compound & space group & case & method & result & lab value \\
\hline
Ba$_{3}$Na$_{4}$K$_{2}$O$_{6}$ & P-3m1 & - & DFT-HSE06 & calculated least direct gap 4.11 eV & - \\
CeTi2O6 & C2/m & - & PBE0 & calculated least direct gap 4.71 eV; density 4.99 g/cm³; energy above competing phases 2 meV/atom & band gap = 2.7 eV \\
cubic KSbO3-type BiAgO$_{3}$ & - & - & DFT-HSE06 & calculated least direct gap 0.45 eV & - \\
LiBa3Cu2Se2SF3 & Pmmn & - & DFT-HSE06 & calculated least direct gap 3.00 eV; calculated band gap with spin-orbit coupling 2.94 eV; density 5.38 g/cm³; energy above competing phases 10 meV/atom & - \\
BeB$_{2}$O$_{4}$ & I-42d & - & DFT-HSE06 & calculated least direct gap 9.94 eV; density 3.45 g/cm³; energy above competing phases 133 meV/atom & - \\
Bi$_{2}$O$_{3}$ & Pnma & - & DFT-HSE06 & calculated least direct gap 3.19 eV & Bi2O3 (β, tetragonal, P-421c): band gap = 2.58 eV \\
Be$_{4}$CdTe$_{5}$ & C2 & - & r2SCAN+rVV10 & calculated least direct gap 2.31 eV & - \\
Ca$_{2}$Sb & I4/mmm & - & DFT-HSE06 & calculated least direct gap 0.62 eV & - \\
TiInScO$_{5}$ & Pnma & - & DFT-HSE06 & calculated least direct gap 4.55 eV; calculated band gap with spin-orbit coupling 4.55 eV; density 5.17 g/cm³; energy above competing phases 40 meV/atom & - \\
CrLi$_{2}$O$_{4}$ & Fd-3m & - & DFT-HSE06 & calculated least direct gap 3.63 eV & - \\
AgCu2AsS4 & Pmn21 & - & HSE06+D3 & calculated least direct gap 1.67 eV; calculated band gap with spin-orbit coupling 1.66 eV; density 4.82 g/cm³; energy above competing phases -2 meV/atom & - \\
MoBi$_{6}$O$_{9}$Cl$_{6}$ & P2$_{1}$/m & - & DFT-HSE06 & calculated least direct gap 1.81 eV; calculated band gap with spin-orbit coupling 1.38 eV & - \\
MgAl2P2S & Pmn21 & - & HSEsol & calculated least direct gap 2.49 eV; density 2.28 g/cm³; energy above competing phases 55 meV/atom & - \\
Zn4O(AsO4)2 & P21/c & - & DFT-HSE06 & calculated least direct gap 3.80 eV; calculated band gap with spin-orbit coupling 3.80 eV & - \\
Sn$_{2}$Sr$_{3}$Se$_{5}$ & P-1 & - & DFT-HSE06 & calculated least direct gap 1.94 eV; calculated band gap with spin-orbit coupling 1.68 eV & - \\
BeSnAs2 & Pna21 & - & DFT-HSE06 & calculated least direct gap 1.25 eV; calculated band gap with spin-orbit coupling 0.99 eV & - \\
Ba$_{3}$BeO$_{5}$ & Pmma & - & DFT-r2SCAN & calculated least direct gap 0.82 eV & - \\
Zn3Al6SiP4Se8 & I-4 & - & DFT-HSE06 & calculated least direct gap 2.41 eV; calculated band gap with spin-orbit coupling 2.33 eV & - \\
WBa$_{3}$Rb$_{5}$Sb$_{3}$O$_{16}$ & P1 & - & DFT-HSE06 & calculated least direct gap 4.77 eV; calculated band gap with spin-orbit coupling 4.77 eV & - \\
AlNaSe$_{2}$ & I4/mcm & - & DFT-r2SCAN & calculated least direct gap 3.28 eV; calculated band gap with spin-orbit coupling 2.99 eV & - \\
CrTi2O6 & P42/mnm & - & DFT-r2SCAN & calculated least direct gap 0.16 eV & - \\
ordered Hf$_{2.5}$Ti$_{0.5}$N$_{4}$ & I-4 & without spin polarization & r2SCANh & calculated least direct gap 1.52 eV; density 11.86 g/cm³ & - \\
MgSc$_{8}$S$_{14}$H$_{6}$Se$_{2}$ & C2 & - & DFT-HSE06 & calculated least direct gap 2.77 eV; calculated band gap with spin-orbit coupling 2.71 eV & - \\
Ba2Cd3O5 & C2/m & - & DFT-HSE06 & calculated least direct gap 2.42 eV; calculated band gap with spin-orbit coupling 1.81 eV & - \\